First-principles data

ligand redistribution RuH3(O)F(g) + SiH4(g) → RuH4(O)(g) + SiH3F(g); ωB97X-D3(BJ) (remark: a species has a lower, rearranged form); length of the reacting Ru–F bond in the first reactant 1.88 angstrom; Mayer bond order of the reacting Ru-F bond in the first reactant 0.72; Ru Hirshfeld charge (first reactant) 0.62 e